| Formula | Symmetry | Method | Remark | Result |
|---|---|---|---|---|
| P2Se3 (diphosphorus triselenide) | No. 164 | r²SCAN+D3(BJ) | doubtful: the gap is so narrow that the bands may be inverted | hole mass (harmonic mean over directions) 0.332 m_e |
| Mg2NaAlTe4 | No. 121 | DFT-HSE06 | - | energy of formation -0.91 eV/atom |
| IrRhNi4Al6 | No. 107 | HSEsol | - | calculated band gap 0.00 eV |
| RaIrPdSe6 | No. 187 | DFT-r2SCAN | - | mean distance to the nearest neighbour 2.612 Å; mean distance from the Pd site to its 6 nearest neighbours 2.517 Å |